Computed values

| crystal | case | method | remark | result |
|---|---|---|---|---|
| clean (110)-oriented RuAl surface | P atom (bonded to 3 Cl, and to Ru of the surface) of intact adsorbed PCl3, coverage = 1.00/nm2 | PBEsol ΔSCF on r²SCAN+rVV10 geometries | not checked against measurements; at best metastable, as a reacted form is lower | core-level P 2p3/2 binding-energy shift (relative to P bonded to 3 Cl in gaseous PCl3, after adding the adsorbate-free surface's work function) -3.44 eV |
| clean (110)-oriented NiAl surface | P atom (bonded to 2 Ni and 2 Al of the surface) of reacted PCl3 (split into P (on Al and Ni) and 3 × Cl (on Al and Ni)), coverage = 1.08/nm2 | PBEsol ΔSCF on r²SCAN+rVV10 geometries | not checked against measurements; other products may be lower | core-level P 2p3/2 binding-energy shift (relative to P bonded to 3 Cl in gaseous PCl3, after adding the adsorbate-free surface's work function) -6.79 eV |
| Ir(111) surface with a 1/4 ML (2×2) oxygen overlayer in fcc hollow sites | P atom (in Cl2P; bonded to 2 Cl, and to O and Ir of the surface) of reacted PCl3 (split into Cl2P (on Ir and O) and Cl (on Ir)), coverage = 0.98/nm2 | r²SCAN ΔSCF on r²SCAN+rVV10 geometries | not checked against measurements; other products may be lower | core-level P 2p3/2 binding-energy shift (relative to P bonded to 3 Cl in gaseous PCl3, after adding the adsorbate-free surface's work function) -2.23 eV; initial-state part of the P 2p3/2 shift (relative to P bonded to 3 Cl in gaseous PCl3, after adding the adsorbate-free surface's work function) 0.78 eV; final-state (screening) part of the P 2p3/2 shift (relative to P bonded to 3 Cl in gaseous PCl3, after adding the adsorbate-free surface's work function) -3.01 eV |
| uncovered (0001) face of ruthenium | P atom (bonded to 3 Ru of the surface) of reacted PH3 (split into P (on Ru) and 3 × H (on Ru)), coverage = 0.99/nm2 | PBEsol ΔSCF on r²SCAN+rVV10 geometries | not checked against measurements; other products may be lower | core-level P 2p3/2 binding-energy shift (relative to P bonded to 3 H in gaseous PH3, after adding the adsorbate-free surface's work function) -3.46 eV |
| amorphous SiO2 with a surface Si-CH3 density of 4.1 nm⁻² | P atom (in a molecule with no bond to the surface; bonded to 3 O and C) of intact adsorbed BuPO3H2, coverage = 0.69/nm2 | PBEsol ΔSCF on r²SCAN+rVV10 geometries | not checked against measurements; one small patch, and a learned potential made the glass | core-level P 2p3/2 binding-energy shift (relative to P bonded to 3 O and C in gaseous BuPO3H2) -1.35 eV |
| uncovered (111) face of copper | P atom (bonded to 3 Cl, and to Cu of the surface) of intact adsorbed PCl3, coverage = 1.14/nm2 | r²SCAN ΔSCF on r²SCAN+rVV10 geometries | not checked against measurements; at best metastable, as a reacted form is lower | core-level P 2p3/2 binding-energy shift (relative to P bonded to 3 Cl in gaseous PCl3, after adding the adsorbate-free surface's work function) -2.62 eV; initial-state part of the P 2p3/2 shift (relative to P bonded to 3 Cl in gaseous PCl3, after adding the adsorbate-free surface's work function) 0.84 eV; final-state (screening) part of the P 2p3/2 shift (relative to P bonded to 3 Cl in gaseous PCl3, after adding the adsorbate-free surface's work function) -3.46 eV |